Calculated properties

crystal  space group  system  functional  remark  result
MgYPd  P-62m  (10-10) surface, 19.2 Å film  DFT (PBEsol)  -  density of electronic states g(E) within roughly 0.2 eV on either side of the Fermi level 0.815 states/eV per atom
Sc2PAs  R-3m  (11-20) surface, 9.4 Å film  SCAN+rVV10  -  density of electronic states g(E) within roughly 0.2 eV on either side of the Fermi level 0.293 states/eV per atom
Hf4CoAg  P4/mmm  -  mBEEF  -  density of electronic states g(E) within roughly 0.2 eV on either side of the Fermi level 0.565 states/eV per atom; spin polarization near the Fermi level -0.65 %; largest local magnetic moment (spin contribution) 1.356 Bohr magnetons
Ir2CuZn  P4mm  -  DFT (PBEsol)  -  density of electronic states g(E) within roughly 0.2 eV on either side of the Fermi level 0.724 states/eV per atom; average Fermi velocity 3.585 10⁵ m/s; isotropic shear modulus μ (Hill approximation) 100.2 GPa; VRH Young's modulus 260.9 GPa; elastic constant C11 425.8 GPa; elastic constant C12 127.9 GPa
HfMn2  P63/mmc  (10-10) surface, 8.4 Å film  r2SCAN meta-GGA  doubtful  density of electronic states g(E) within roughly 0.2 eV on either side of the Fermi level 0.904 states/eV per atom; spin polarization near the Fermi level 3.77 %; largest local magnetic moment (spin contribution) 3.656 Bohr magnetons
YSc2Pd4In  R-3m, no. 166  (10-10) surface plane, film 4.0 angstroms in thickness  DFT-LDA  -  density of electronic states g(E) within roughly 0.2 eV on either side of the Fermi level 0.701 states/eV per atom
Sr2Pt4Si3  I-4m2, no. 119  (100) surface plane, film 8.3 angstroms in thickness  WC  -  density of electronic states g(E) within roughly 0.2 eV on either side of the Fermi level 0.547 states/eV per atom
Mg2PtPd3  Cmmm, no. 65  -  v2-sregTM  -  density of electronic states g(E) within roughly 0.2 eV on either side of the Fermi level 0.450 states/eV per atom